Computed values

* Pt2Co3NiCu6 (Cm): DFT-r2SCAN formation energy per atom 0.02 eV per atom
* Hf4Se3STe4 (Cm): DFT (LDA) (remark: doubtful: it includes the strain energy of another functional's geometry) formation energy per atom -1.12 eV per atom
* Ca2Zn7In (P-4m2): DFT-PBEsol formation energy per atom -0.22 eV per atom
* Ti6GaC (R-3): PET-OMat-S (machine-learned potential) formation energy per atom -0.35 eV per atom
* CaMg2PBi (P3m1): DFT-r2SCAN formation energy per atom -0.86 eV per atom
* Sc4Ga2Ge3O15 (Cc): MACE-MPA-0 (machine-learned potential) formation energy per atom -2.64 eV per atom
* Ag6Cu3Al5Sn (Fmm2): MACE-MPA-0 (machine-learned potential) (remark: doubtful: it includes the strain energy of another functional's geometry) formation energy per atom 0.07 eV per atom
* In2PSb (Cm): vdW-DF3-opt1 (remark: doubtful: it includes the strain energy of another functional's geometry) formation energy per atom -0.12 eV per atom
* MnNi3Zn2 (P-3m1): DFT-r2SCAN formation energy per atom -0.26 eV per atom
* Cs3Bi3S3Te2Se (Cm): DFT-HSE06 formation energy per atom -0.75 eV per atom
* SnSi8C (Cm): DFT-r2SCAN formation energy per atom 0.20 eV per atom
* Cu4Al4S4Te3Se (Pm): DFT-r2SCAN formation energy per atom -0.65 eV per atom
* Cu6BiAsTe8 (Amm2): DFT-r2SCAN formation energy per atom -0.08 eV per atom
* Ti2Co3NiGe4 (C222): DFT-HSE06 formation energy per atom -0.15 eV per atom
* Ca4AgAu3Pb8 (I-42m): DFT-PBEsol formation energy per atom -0.39 eV per atom
* Ti4CuNiAl6 (P-3m1): DFT-r2SCAN (remark: doubtful) formation energy per atom -0.50 eV per atom
* La2Pt6Zn (P-3m1): DFT-HSE06 (remark: doubtful: it includes the strain energy of another functional's geometry) formation energy per atom -1.04 eV per atom
* GdPt2Ge2 (P4/nmm): DFT-r2SCAN formation energy per atom -0.93 eV per atom
* UMn4P2 (P42/mnm): DFT-r2SCAN (remark: doubtful: it includes the strain energy of another functional's geometry) formation energy per atom -0.34 eV per atom
* TiPd2In (P63/mmc): r²SCAN+SOC (remark: doubtful: it includes the strain energy of another functional's geometry) formation energy per atom -0.56 eV per atom
* LiSr4Ta3O12 (Im-3m): MACE-MPA-0 (machine-learned potential) formation energy per atom -3.07 eV per atom
* HgZn4S2Te3 (R3m): DFT-PBEsol formation energy per atom -0.42 eV per atom
* Ba2Mg2SiGe (Pmc21): MACE-MPA-0 (machine-learned potential) formation energy per atom -0.42 eV per atom
* RbSb2 (C2/m): DFT-PBEsol formation energy per atom -0.27 eV per atom